TiTaNbC3 [Cm], under +0.75% of biaxial strain in the (10-10) plane by GGA-PBE → electronic DOS in a window of about ±0.4 eV centered on the Fermi energy 0.312 states/eV per atom
IrNi3GeSi3 [Pm], Sb substituting for Si (next to 2 Ge, 1 Ir and 5 Ni), 16.7% Sb by GGA-PBEsol → electronic DOS in a window of about ±0.4 eV centered on the Fermi energy 0.320 states/eV per atom
PdPtSi [I$\bar{4}$m2], neutral antisite Pt on the Si sublattice, supercell of 24 atoms by LAK → electronic DOS in a window of about ±0.4 eV centered on the Fermi energy 0.390 states/eV per atom
CdI2-type platinum diselenide by PBE+D3(BJ) → electronic DOS in a window of about ±0.4 eV centered on the Fermi energy 0.250 states/eV per atom
Bi$_3$La$_5$ [P6$_3$/mcm], Sn at the Bi position, x_Sn = 16.7% by PW91 → electronic DOS in a window of about ±0.4 eV centered on the Fermi energy 1.041 states/eV per atom
TiCrC2 [R-3m] by GGA-PBEsol → electronic DOS in a window of about ±0.4 eV centered on the Fermi energy 0.557 states/eV per atom
HfTiSi3Ge [Cm], neutral Si vacancy (next to 1 Ge, 1 Si and 4 Ti), 24-atom cell by GGA-PBEsol → electronic DOS in a window of about ±0.4 eV centered on the Fermi energy 0.312 states/eV per atom
ordered PdSi$_{0.75}$Ge$_{0.25}$ [Pm] by GGA-PBEsol → electronic DOS in a window of about ±0.4 eV centered on the Fermi energy 0.263 states/eV per atom, mixing energy relative to PdGe and PdSi in the Pnma structure 4.196 meV atom⁻¹
ZrNbF6 [Fm-3m] by r²SCAN (remark: doubtful) → electronic DOS in a window of about ±0.4 eV centered on the Fermi energy 0.833 states/eV per atom
ordered TiSi$_{0.75}$Ge$_{0.25}$ [Fmmm], Zr at the Ti position (site 2 of 2), 1 in every 16 substituted by r²SCAN → electronic DOS in a window of about ±0.4 eV centered on the Fermi energy 0.555 states/eV per atom
Hf$_2$Ge [I4/mcm], Zr at the Hf position, x_Zr = 25% by r2SCAN+rVV10 → electronic DOS in a window of about ±0.4 eV centered on the Fermi energy 0.397 states/eV per atom
Ni$_2$ScSi$_2$ [I4/mmm], Co at the Ni position, x_Co = 25% by r²SCAN → electronic DOS in a window of about ±0.4 eV centered on the Fermi energy 0.519 states/eV per atom, spin polarisation near the Fermi level -0.73 %, net spin magnetisation per cell 1.595 Bohr magnetons, largest on-site spin moment 1.004 Bohr magnetons
Al4HfZrC5 [Cm], Sn substituting for Al (site 2 of 4), 1 in 12 by GGA-PBE → electronic DOS in a window of about ±0.4 eV centered on the Fermi energy 0.102 states/eV per atom
A15 GaNb$_3$ by optB88-vdW → electronic DOS in a window of about ±0.4 eV centered on the Fermi energy 1.272 states/eV per atom
RuRe [P3m1], Pt at the Ru position (site 3 of 5), x_Pt = 20% by GGA-PBE → electronic DOS in a window of about ±0.4 eV centered on the Fermi energy 0.832 states/eV per atom
InPdLu [P31m], neutral antisite Pd on the Lu sublattice, supercell of 27 atoms by GGA-PBEsol → electronic DOS in a window of about ±0.4 eV centered on the Fermi energy 0.564 states/eV per atom
Al$_4$Cu$_2$CoIr [Cmm2] by RPBE → electronic DOS in a window of about ±0.4 eV centered on the Fermi energy 0.110 states/eV per atom
WHfN$_2$ [P3] by LDA → electronic DOS in a window of about ±0.4 eV centered on the Fermi energy 0.157 states/eV per atom
NbWSe4 [P-6m2], neutral Nb vacancy, 24-atom cell by PBE+D3(BJ) → electronic DOS in a window of about ±0.4 eV centered on the Fermi energy 0.279 states/eV per atom
C1b MnNiSb, Ga at the Sb position, 1 in every 8 substituted by GGA-PBEsol → electronic DOS in a window of about ±0.4 eV centered on the Fermi energy 0.310 states/eV per atom, spin polarisation near the Fermi level 65.76 %, net spin magnetisation per cell 30 Bohr magnetons, largest on-site spin moment 3.552 Bohr magnetons
rock-salt TiN [Fm-3m], neutral C interstitial, 32-atom cell by GGA-PBE → electronic DOS in a window of about ±0.4 eV centered on the Fermi energy 0.365 states/eV per atom
Pt4NiSi5 [P3m1], Pd substituting for Pt (site 2 of 4), 1 in 12 by LAK → electronic DOS in a window of about ±0.4 eV centered on the Fermi energy 0.342 states/eV per atom
A15 Nb3Ge [Pm-3n], Bi substituting for Ge, 12.5% Bi by GGA-PBE (remark: doubtful) → electronic DOS in a window of about ±0.4 eV centered on the Fermi energy 0.974 states/eV per atom
AlB2-type molybdenum diboride, S at the B position, 1 in every 16 substituted by optB88-vdW → electronic DOS in a window of about ±0.4 eV centered on the Fermi energy 0.303 states/eV per atom